Simulation summary

Co2CaSi2 [I4/mmm], (116) surface plane, nonmagnetic calculation by DFT (PBEsol) => surface energy per unit area 1.79 J m⁻²
Al7Fe3N10 [R3m], (10-11) surface plane by r2SCAN meta-GGA (remark: may be polar) => surface energy per unit area 2.34 J m⁻²